Calculated properties

InGaZnO4 in a low-density amorphous state at 5.53 g/cm³, O atom (bonded to 2 Ga and 1 Zn; 3.27 Å from the defect) at an O vacancy (charge +2; the missing O was bonded to 1 In, 1 Ga and 2 Zn; nearest metals Ga at 2.4 Å, In at 2.5 Å, Zn at 2.5 Å, Zn at 2.8 Å and Ga at 3.2 Å) by r²SCAN (remark: such values missed their lab check; a learned potential made the glass) -> quadrupole coupling C_Q of ¹⁷O 4.75 MHz, field-gradient asymmetry η 0.60